First-principles data

Q: What does r2SCAN meta-GGA give for Ca2NiGe2 (C2/m)?
A: The average nearest-neighbor distance at the 4-coordinate Ni site is 2.449 angstrom.